Simulation summary

crystal	symmetry	system	theory	remark	result
trigonal Al3Cu2	P-3m1, no. 164	O at a vacancy of Cu near Cu on Al's site, substituting one 2d Al atom	RPBE + defect scattering theory	not checked against measurements	Tr(Δρ_0)/(3c) (c → 0) 25.5 μΩ cm per at.%
orthorhombic ZrSi2	Cmcm, no. 63	rearranged defect that replaces one Zr with B	RPBE + defect scattering theory	not checked against measurements; less reliable, as a host atom has left its site	Tr(Δρ_0)/(3c) (c → 0) 34.9 μΩ cm per at.%
Al4Ca	I4/mmm	interstitial N next to a vacancy of Ca	RPBE + defect scattering theory	not checked against measurements; probably only metastable against splitting into two defects	Tr(Δρ_0)/(3c) (c → 0) 38.2 μΩ cm per at.%
cubic LiAl3	Pm-3m, no. 221	rearranged defect originating from N_Al	RPBE + defect scattering theory	not checked against measurements; a host atom left its site as it relaxed; another form has nearly the same energy	residual resistivity per atomic percent in the dilute limit 12.0 μΩ cm per at.%
orthorhombic Ru2Si	Pnma, no. 62	Ru-site vacancy next to the N interstitial (V_Ru–N_i), Ru vacancy at Wyckoff 4c, nearest Si neighbor at 2.45 Å	r2SCAN + defect scattering theory	not checked against measurements	Tr(Δρ_0)/(3c) (c → 0) 51.3 μΩ cm per at.%; dilute-limit defect resistivity per at.% for current along a 66.0 μΩ cm per at.%; specific residual resistivity along the b axis (dilute limit) 31.2 μΩ cm per at.%; specific residual resistivity along the c axis (dilute limit) 56.7 μΩ cm per at.%
hexagonal WAl5	P6_322, no. 182	Al-site vacancy next to the N interstitial (V_Al–N_i), vacancy on the 2b Al site, in a hole beside the vacant site	r2SCAN + defect scattering theory	not checked against measurements; only the initial slope, as a whole at.% may add far less; probably only metastable against splitting into two defects	Tr(Δρ_0)/(3c) (c → 0) 39.3 μΩ cm per at.%; dilute-limit defect resistivity per at.% for current along a 35.8 μΩ cm per at.%; specific residual resistivity along the c axis (dilute limit) 46.3 μΩ cm per at.%
tetragonal ZrAl3	I4/mmm, no. 139	Zr-site vacancy next to the O interstitial (V_Zr–O_i), Strukturbericht D0_23	RPBE + defect scattering theory	not checked against measurements	Tr(Δρ_0)/(3c) (c → 0) 64.1 μΩ cm per at.%
monoclinic AlCu	C2/m, no. 12	Cu-site vacancy next to the F interstitial (V_Cu–F_i), V_Cu(4i) whose nearest neighbor is Al at 2.38 Å, β = 125°	RPBE + defect scattering theory	not checked against measurements	Tr(Δρ_0)/(3c) (c → 0) 15.0 μΩ cm per at.%
orthorhombic TiAl2	Cmmm, no. 65	rearranged defect originating from C_Al, starting from the Al 2b Wyckoff position, axes set with a < b	LAK + defect scattering theory	not checked against measurements; a host atom left its site as it relaxed	Tr(Δρ_0)/(3c) (c → 0) 66.3 μΩ cm per at.%
Nb3Al	Pm-3n	O at a vacancy of Nb near Nb on Al's site	LAK + defect scattering theory	not checked against measurements; the lattice has imaginary phonons in one or more functionals; may not be converged with the cell's size; may depend on the cell's size	residual resistivity per atomic percent in the dilute limit 59.5 μΩ cm per at.%
trigonal Al3Pt2	P-3m1, no. 164	N at a vacancy of Pt near Pt on Al's site, replacing one 1a Al atom	r2SCAN + defect scattering theory	not checked against measurements	Tr(Δρ_0)/(3c) (c → 0) 58.8 μΩ cm per at.%; dilute-limit defect resistivity per at.% for current along a 41.4 μΩ cm per at.%; specific residual resistivity along the c axis (dilute limit) 93.6 μΩ cm per at.%